With DFT-r2SCAN, we obtain for the (110) facet of Ag2HgGeTeSe3 [Cm, #8] a γ_surf of 0.24 J/m2.

As measured, CaSiO3 (cubic perovskite, Pm-3m) has a bulk modulus of 232 GPa (extrapolated to zero pressure, with K' = 4.8, multiple-anvil P-V-T). With DFT-r2SCAN, we obtain for wollastonite (CaSiO3) [P-1] a bulk modulus K of 103 GPa.

With DFT-r2SCAN, we obtain for Co3In2Ge2 [Immm, #71] an average volume per atom of 15.1 Å^3/atom.

With derived from DFT (r2SCAN), we obtain for Cu2InAlS4 [I-4] a r²SCAN bandgap before the G₀W₀ correction of 1.18 eV.

With DFT-r2SCAN, we obtain for the (110) surface of CaMoO3 [Pnma] a γ_surf of 1.42 J/m2.

Calculations on Mg8PdPt2 [Immm, #71] with DFT-r2SCAN (remark: the crystal is unstable) yield a reaction energy ΔEr for decomposition yielding solid Mg of -0.23 eV per Mg atom.

Calculations on Ti6Fe7Al17 [Fm-3m, #225] with DFT-r2SCAN yield a maximum local magnetic moment of 2.19 μ_B, a spontaneous magnetization of 0.05 T, a magnitude of the spin polarization at the Fermi level of 24 % and an E(lowest non-FM order) − E(FM) of -110.1 meV per magnetic atom.

Calculations on SrV3O7 [Pmmn] with DFT-HSE06 yield a computed smallest direct band-gap energy Eg,dir of 3.91 eV, a crystal density of 3.81 g/cc and an energy relative to competing phases of -10 meV per atom.

With DFT-r2SCAN, we obtain for the (100) surface of CaCoSi2 [P21/m] (no spin) a WF of 2.55 eV.

When Si3N4 (α, P31c) is measured, the cohesive energy is 3993.2 kJ/mol, or 5.9124 eV per atom. With diffusion Monte Carlo on cohesion (with LDA's fixed nodes), we obtain for beta-silicon nitride an atomisation energy per atom calculated with diffusion QMC of 6.10 eV/atom.

Calculations on BaThN2 [P63/mmc, #194] with DFT-HSE06 yield a computed energy band gap of 1.24 eV.

With DFT-r2SCAN, we obtain for Th3As2N2 [R-3m, #166] an average volume per atom of 22.6 Å^3/atom.

Calculations on AgAl3As2Se2 [Fmm2, #42] with DFT-r2SCAN yield a crystal density of 4.36 g/cc and a cohesive energy (E_coh) of 3.67 eV/atom.

Calculations on KCu2NbS4 [Ama2] with DFT-HSE06 yield a computed energy band gap of 2.68 eV.

With DFT-r2SCAN, we obtain for Li3PaSe4 [P2/c, #13] a crystal density of 5.30 g/cc, an energy relative to competing phases of -46 meV per atom and a cohesive energy (E_coh) of 4.17 eV/atom.

With DFT-r2SCAN, we obtain for SrCaB5O9Cl·H2O [P1] a crystal density of 3.02 g/cc, an energy relative to competing phases of -2 meV per atom and a cohesive energy (E_coh) of 6.05 eV/atom.